Calculated properties

[HSE06] rhombohedral K3Au3Bi2 (space group No. 166): calculated minimum direct energy gap = 1.23 eV, calculated fundamental gap including spin–orbit effects = 0.77 eV
[HSE06] trigonal Sr2PtH2I2 (space group No. 164): calculated minimum direct energy gap = 2.65 eV
[r²SCAN+U] orthorhombic YMnO2(BO3) (space group No. 19): calculated minimum direct energy gap = 2.48 eV
[HSE06] trigonal LiMgIrH6 (space group No. 163): calculated minimum direct energy gap = 4.80 eV, calculated fundamental gap including spin–orbit effects = 4.44 eV
[HSE06] Be4SiO3N2 (space group Cmc21): calculated minimum direct energy gap = 7.84 eV
[r²SCAN+U] orthorhombic WO2 (space group No. 53): calculated minimum direct energy gap = 1.27 eV
[r²SCANh] cubic Bi2Ti2O7 (space group No. 227): calculated minimum direct energy gap = 3.78 eV, calculated fundamental gap including spin–orbit effects = 3.31 eV, mass per unit volume = 7.63 g cm⁻³, E_compound − E_competing phases = 61 meV per atom [lab value: band gap = 2.9 eV (powder)]
[r2SCAN] monoclinic AuAlWO6 (space group No. 7): calculated minimum direct energy gap = 1.13 eV
[HSE06] baddeleyite TiO2: calculated minimum direct energy gap = 3.93 eV [lab value: TiO2 (anatase, I41/amd): smallest direct gap = 3.5 eV]
[HSE06] Cu3NiO5 (space group C2/c): calculated minimum direct energy gap = 0.98 eV, mass per unit volume = 5.86 g cm⁻³
[HSE06] monoclinic Na5Cd2InZr2O10 (space group No. 12): calculated minimum direct energy gap = 4.19 eV, mass per unit volume = 5.21 g cm⁻³
[HSE06] orthorhombic Cu2VO5 (space group No. 58): calculated minimum direct energy gap = 2.00 eV, mass per unit volume = 4.00 g cm⁻³, E_compound − E_competing phases = 123 meV per atom